Calculated properties

PET-OMat-S (machine-learned potential) gives the point defect Ti_Zr in fcc Zr (site fraction 1/27) a substitution energy E_sub of 0.2 eV.
PBEsol+DMFT predicts that the (110) surface of CoPt3Cu2 (Pmm2) (4.3 Å film) has a largest local d moment surviving at long times in the paramagnet of 1.647 Bohr magnetons and a largest instantaneous d-shell magnetic moment of 1.901 Bohr magnetons.
MACE-MPA-0 (machine-learned potential) predicts that NiPS (P21/c) (remark: without LO-TO splitting) has a highest optical phonon frequency at Γ of 363 cm^-1.
PBEsol+D3 predicts that the point defect As_N (site 1 of 3) in Ga3AlN3P (Pm) (site fraction 1/12) (remark: doubtful: the k-points may have missed a band edge, or a crossing of bands) has a computed ε(lowest unoccupied) − ε(highest occupied) of 0.127 eV.
r2SCAN gives CaPtGe(100) (Imm2) (film thickness 8.6 Å) a surface energy of 1.1 J m-2.
HSE06 gives the neutral point defect H_i in In8P5As2Sb (Amm2) (vs. pure elements, 32 atoms/cell) (remark: doubtful: it includes the strain energy of another functional's geometry) a defect formation enthalpy ΔHf of 1.7 eV.
BEEF-vdW predicts that Pd3Te2(100) (Cmcm) (film thickness 3.9 Å) (remark: doubtful: it includes the strain energy of another functional's geometry) has a surface energy of 0.4 J m-2.
r2SCAN+rVV10 predicts that TiRuAgAl(100) (I-4m2) (film thickness 3.7 Å) (remark: doubtful) has a vacuum work function of 3.8 eV.
PBEsol gives Co substituting for Si in MnFe2Si (Fm-3m) (1 in 8) a near-Fermi-level density of states (DOS, window half-width ≈ 0.4 eV) of 1.000 states/eV per atom, a spin polarization near the Fermi level of 56.23 %, a M_tot per cell of 27.22 Bohr magnetons and a largest single-site spin moment (m_max) of 2.260 Bohr magnetons.
rVV10 gives Hf2NbS3Te3 (P3m1) a near-Fermi-level density of states (DOS, window half-width ≈ 0.4 eV) of 0.455 states/eV per atom.
r2SCAN predicts that K2Cd2STe2 (C2/m) has an average electron effective mass of 0.22 m_e.
r2SCAN+D3(BJ)-ATM predicts that the point defect Ge_Se in hexagonal ZnSe (site fraction 1/18) has a M_tot per cell of 2 Bohr magnetons and a largest single-site spin moment (m_max) of 0.445 Bohr magnetons.